Compound, Space group, Case, Functional, Remark, Result
TeSe2, C2, -, r2SCAN meta-GGA, -, CBM effective mass 0.23 m₀
ordered CaMg0.5Cd0.5, P4/mmm, compare: mixture, DFT (PBE), -, equilibrium volume V_0 (GGA-PBE) 29.67 Å^3/atom; PBE formation energy -0.222 eV atom⁻¹
Y2MgCu2, P4/mbm, -, r2SCAN meta-GGA, -, −Re(ε)/Im(ε) at a wavelength of 250 nm 0.00; optical reflectivity at a wavelength of 250 nm 31 %; luminous transmittance in daylight (10 nm film) 36 %
SrMg2Si2, I4/mmm, -, r2SCAN meta-GGA, -, electrical resistivity due to phonon scattering at 300 K along the least resistive direction 36.88 μΩ cm; electrical resistivity anisotropy ratio (max/min) 1.30; r2SCAN electron-phonon resistivity at 77 K in the Ziman approximation 5.61 μΩ cm; phonon-limited (1/ρ)(dρ/dT) at T = 300 K from r2SCAN 0.379 % per K; Drude momentum relaxation time at T = 300 K calculated with r²SCAN 16.8 fs; intraband plasma energy at the r2SCAN level 2.58 eV
LaB2C2, P4/mbm, -, "r2SCAN, Reuss's bound at 300 K", -, r2SCAN Reuss-averaged bulk modulus at 300 K 150 GPa
Tc4Rh3B2C2, Fmmm, -, DFT-LDA, -, TDDFT absorption depth at 30.4 nm 12.4 nm; TDDFT absorption depth at 58.4 nm 5.1 nm; R(30.4 nm) from TDDFT 1.23 %; R(58.4 nm) from TDDFT 26.4 %
GdY(PO4)2, I-4m2, -, r2SCAN meta-GGA, the magnetic order is undecided, magnetization M 0.58 μ_B/atom
Rb3Pd2H5, Immm, -, r2SCAN+rVV10, -, heat of formation -0.24 eV atom⁻¹
BTGS, P321, -, r2SCAN meta-GGA, -, ε_∞ 3.31; frequency of the lowest-lying optic mode at the zone centre 81 cm^-1; highest zone-centre phonon wavenumber with the longitudinal-optical (LO) correction 1028 cm^-1; average polar-mode frequency ⟨ω⟩ 147 cm^-1
LiBeN, P4/nmm, -, "r2SCAN, harmonic", -, "frequency of the lowest-lying optic mode at the Brillouin-zone centre (r²SCAN, imaginary taken as negative) 185 cm^-1; r2SCAN frequency of the highest-lying Γ phonon before the LO-TO correction 911 cm^-1; softest cell-doubling zone-boundary phonon in r2SCAN (imaginary frequencies given as negative) -76 cm^-1; frequency of the leading phonon instability in r²SCAN (negative, 0 if no mode is unstable) -76 cm^-1; r²SCAN maximum phonon frequency ω_max 988 cm^-1"
SmBiV2O8, I-4m2, -, "r2SCAN, of the electrons alone, at long wavelengths", -, optical refractive index 2.145; optical birefringence 0.243
Lu2ZrSb2, P4/nmm, -, anisotropic Eliashberg theory in PBEsol, -, critical temperature within the anisotropic Migdal–Eliashberg formalism 0.0 K